{"formula": "W3TaFe2O12", "sg": "P-1, triclinic", "xc": "DFT (r2SCAN)", "shear modulus [GPa]": 86, "Young's modulus [GPa]": 226}
{"formula": "defect chalcopyrite Al2CdTe4", "xc": "r²SCAN+rVV10", "shear modulus [GPa]": 18, "Young's modulus [GPa]": 46}
{"formula": "Ni4MgTh", "sg": "F-43m, cubic", "xc": "DFT (r2SCAN)", "shear modulus [GPa]": 53, "Young's modulus [GPa]": 141}
{"formula": "Ir3TlSb2Te6", "sg": "C2/m, monoclinic", "xc": "DFT (r2SCAN)", "shear modulus [GPa]": 29, "Young's modulus [GPa]": 73}